{"compound": "AlAsO4", "space_group": "I-4", "system": "-2% uniaxial strain along [001]", "method": "r²SCAN+D3(BJ)", "calculated minimum vertical band gap [eV]": 5.201}
{"compound": "LaBi2FeO6", "space_group": "R3", "system": "at 15 GPa", "method": "r2SCAN", "relative change in volume ΔV/V_0 [%]": -12.25}
{"compound": "Cd2SeTe", "space_group": "P-4m2", "method": "bond-order (force field)", "lowest q = 0 optical phonon frequency ν_opt (minus sign if imaginary) [cm^-1]": 80.02}
{"compound": "SnGeSi14", "space_group": "P-42m", "method": "HSE06@PBE", "calculated minimum vertical band gap [eV]": 0.870}